Within DFT (r2SCAN), AuLaS2O in P21 (remark: doubtful: the cell and its end members may not have kept one structure) is found to have an enthalpy of mixing ΔH_mix from the P21/m end members LaAuO3 and LaAuS3 of 54.91 meV atom⁻¹.